Computed values

1. Ta4Co3Ir3Al6 (Fmm2): PET-OMat-S (machine-learned potential) bulk elastic modulus 185 GPa
2. SrH$_2$PbO$_2$Br$_2$ (Cm), nitrogen atom occupying an oxygen lattice site (2-fold site), site fraction 1/16: DFT-HSE06 (remark: doubtful: the result may have an error that comes from the set-up or the analysis) largest on-site spin moment 0.275 μB